Calculated properties

According to HSE06+D3(BJ), Nb on the Hf site (site 2 of 3) in Hf3ZrTaS10 (P3m1, #156) (on 1 of 9 sublattice sites) has a density of states within about 0.4 eV of the Fermi level of 0.241 states/eV per atom.
At the HSE06 level, a neutral vacancy on the Pd sublattice (next to 8 Pd and 4 Pt) in RhPtPd6 (P4/mmm, #123) (simulation box of 32 atoms) shows a density of states within about 0.4 eV of the Fermi level of 1.135 states/eV per atom.
At the HSE06 level, Ba on the La site in La2Ir2Cu (C2/m, #12) (on 1 of 12 sublattice sites) shows a density of states within about 0.4 eV of the Fermi level of 0.423 states/eV per atom.
According to r2SCAN, Pd on the Pt site (6-fold site) in SrPt4B (P6/mmm, #191) (on 1 of 24 sublattice sites) has a density of states within about 0.4 eV of the Fermi level of 0.463 states/eV per atom.